DFT results

According to HSE06, HfZrLiAg [P4mm] has a DOS within ~0.2 eV of EF of 0.392 states/eV per atom.

According to PBEsol+DMFT, B2 ruthenium monoaluminide [Pm-3m] ([001]–[110] shear strain: +3%) has a maximum dynamically screened moment of a d shell in the paramagnetic state of 0.149 μB, a maximum short-time (τ = 0) d-shell moment of 1.406 μB and a quasiparticle mass renormalization of 1.202.

At the r²SCAN level, Zr2TiNi [P4/mmm] shows a formation energy of -0.15 eV per atom.

According to PBEsol, MgHgZnS3 [Imm2] has a bulk modulus of 65 GPa.